DFT results

Compound	Space group	Functional	Remark	Formation energy referenced to the Pnnm phases of Mg3B2O6 and Be3B2O6 [meV/atom]
B4Be5MgO12	No. 10	r2SCAN	doubtful: it includes the strain energy of another functional's geometry	56.62